Computed values

## LaPtSn (#187), -3.6% (11-20) biaxial strain
r2SCAN+rVV10 results
density of states within about 0.2 eV of the Fermi level: 0.372 states/eV per atom
mean Fermi velocity: 5.210 10⁵ m/s
mean in-plane stress, positive in tension: -4.793 GPa

## CaCu2In (#225)
HSE06 results
remark: doubtful: it includes the strain energy of another functional's geometry
formation energy: -0.16 eV per atom

## PbZn4S2Se3 (R3m), on the lattice of HgZn4S2Se3
r²SCAN results
lowest optical phonon at the zone centre (negative if imaginary): -32.09 cm⁻¹

## BaCa2F6 (#71)
r2SCAN+rVV10 results
formation energy: -4.21 eV per atom

## TaRhPt (#194)
PET-OMat-S (machine-learned potential) results
formation energy: -0.58 eV per atom

## LiAu2Sn (#225)
vdW-DF-cx results
density of states within about 0.2 eV of the Fermi level: 0.282 states/eV per atom

## Ca3Zn3Bi2SbH3 (R3)
r²SCAN results
volume: 20.3 Å³ per atom

## Cu4AlGaS6 (#8)
MACE-MPA-0 (machine-learned potential) results
formation energy: -0.55 eV per atom